DFT results

Formula, Case, Method, Remark, "log₁₀ of the net reaction rate per surface site (s⁻¹) at 150 °C, side reactions ignored", "log₁₀ of the net reaction rate per surface site (s⁻¹) at 250 °C, side reactions ignored", "log₁₀ of the net reaction rate per surface site (s⁻¹) at 350 °C, side reactions ignored"
amorphous HfO₂ film surface with an areal OH density of 6.7/nm², "reaction O-H* + HfCl4 → O-HfCl3* + HCl at a full inhibitor layer of CF3C2H4SH (bound by CF3C2H4SH + OH* → C3H4SF3* + H2O; 3.3 per nm²), less one molecule per cell,, 1.19 nm² cell, gas at 10 Pa", transition-state theory on rev-vdW-DF2//r2SCAN+rVV10, not checked against measurements; one patch of a glass that a learned potential made; with estimated vibrations, 3.6, 4.0, 3.7